DFT results

crystal & space group & theory & remark & result \\
\hline
KNa$_{4}$CuO$_{2}$Te & No. 123 & DFT (r2SCAN) & - & electron density of states mass 0.91 m_e; effective density of conduction states at 300 K 2.2e+19 per cm³; distance to the next conduction band 1.76 eV; hole mass 3.0 m_e; hole density of states mass 4.0 m_e; effective density of valence states at 300 K 2e+20 per cm³ \\
Pd$_{3}$Pt$_{2}$Sb & No. 65 & DFT (r2SCAN) & - & volume 15.8 Å³ per atom \\
Ni$_{2}$PdZn$_{3}$ & No. 123 & DFT (r2SCAN) & - & field gradient Vzz (Ni) -0.03 ×10²¹ V/m²; field gradient Vzz (Pd) 6.60 ×10²¹ V/m²; field gradient's asymmetry (Pd) 0.00; quadrupole coupling size (Pd) 105 MHz; highest NQR line (Pd) 31.6 MHz \\
RbPbIF2 & Cmcm & DFT (r2SCAN) & - & electrons per atom (filled shells, I 5p) 5.6; band centre from the valence band top (filled shells, I 5p) -0.65 eV; electrons per atom (filled shells, F 2p) 5.7; band centre from the valence band top (filled shells, F 2p) -3.56 eV \\
LaCu$_{11}$Al & No. 12 & DFT (r2SCAN) & - & volume 13.6 Å³ per atom \\
Hf$_{4}$RhAg & No. 123 & DFT (r2SCAN) & - & elastic constant (C11) 216 GPa; elastic constant (C12) 95.6 GPa; elastic constant (C13) 108 GPa; elastic constant (C33) 174 GPa; elastic constant (C44) 76.5 GPa; elastic constant (C66) 59.6 GPa \\
ordered Hf$_{0.5}$Ti$_{0.5}$Si$_{2}$ & No. 38 & DFT (r2SCAN) & - & mean Bader charge (Hf) 1.44 e; mean Bader charge (Ti) 1.26 e; mean Bader charge (Si) -0.68 e \\
Sc$_{6}$Pt$_{5}$Ga & No. 10 & DFT (r2SCAN) & metallic, and in good metals electrons carry most of the heat & bulk over shear modulus 3.39; longitudinal sound speed 4.26 km/s; transverse sound speed 1.96 km/s; mean sound speed 2.21 km/s; Debye temperature 251 K; minimum lattice thermal conductivity 0.66 W/(m K) \\
Pd3Cu2Zn4 & C2/m & DFT (r2SCAN) & - & mean Bader basin volume (Pd) 16.7 Å³; mean Bader basin volume (Cu) 12.2 Å³; mean Bader basin volume (Zn) 11.8 Å³ \\
Sr$_{2}$RuZnN & No. 123 & DFT (r2SCAN) & - & states at the Fermi level 0.45 per eV per atom \\
Rb$_{2}$Cu$_{2}$ThS$_{4}$ & No. 12 & r2SCAN shifted to the HSE06 gap & - & refractive index at 589 nm (perpendicular to the ab plane) 2.29; refractive index at 589 nm (along b) 2.50; refractive index at 589 nm (along a) 2.61 \\
Hf$_{2}$FeAl & No. 123 & DFT (r2SCAN) & - & colour CIELAB (L*) 78; colour CIELAB (a*) 2; colour CIELAB (b*) -2; colour CIELAB (C*) 3 \\